DFT results

formula & space group & system & functional & remark & result \\
\hline
Rb2MgFeH6 & P-3m1 & (11-20) surface, 11.9 Å film & DFT-HSE06 & - & film thickness measured between the outermost atomic centers 10.94 Å; shortest interatomic distance d_min 1.628 Å \\
triclinic C₁₄N₂H₆SeS & P1, No. 1 & - & vdW-DF3-opt2 & - & formation energy per atom 0.08 eV/atom \\
triclinic TiFe₃Bi₃PbO₁₂ & P1, No. 1 & Pb_Bi[0] (site 2 of 3), 40-site supercell & DFT-PBEsol & not the ground state; doubtful: the cell isn't fully relaxed & net magnetic moment of the simulation cell (spin only) 28.74 Bohr magnetons; maximum local spin moment 3.592 Bohr magnetons \\
monoclinic titanium monosilicide (TiSi) & C2/c, No. 15 & - & AM05 & - & mean density of states in a window of roughly ±0.4 eV centred on E_F 0.469 states/eV per atom \\